Calculated properties

| Crystal | Space group | System | Theory | Remark | Theoretical energy gap [eV] |
|---|---|---|---|---|---|
| platinum(IV) sulfide (PtS2) | - | free-standing 2D crystal | HSE06 | - | 2.61 |
| CdV2O6 | Fm-3m | - | PBE | doubtful: the gap is so narrow that the bands may be crossed or inverted | 0.05 |